Calculations on the Ta_Al defect in ordered In0.75Al0.25As (space group P-43m) (an ordered alloy) with DD-RSH-CAM yield a nearest-neighbour Ta–As distance, charge state +2 of 2.48 angstrom and a tantalum displacement from the lattice site in the +2 charge state of 0.01 angstrom.

Calculations on the Ta_Ga defect in CuAu-I Ga0.5Al0.5As (an ordered alloy) with HSE06 hybrid DFT yield a nearest-neighbour Ta–As distance, charge state +2 of 2.47 angstrom, a tantalum displacement from the lattice site in the +2 charge state of 0.04 angstrom, a nearest-neighbour Ta–As distance, charge state +1 of 2.50 angstrom, a tantalum displacement from the lattice site in the +1 charge state of 0.01 angstrom, a nearest-neighbour Ta–As distance, charge state 0 of 2.52 angstrom and a tantalum displacement from the lattice site in the 0 charge state of 0.01 angstrom.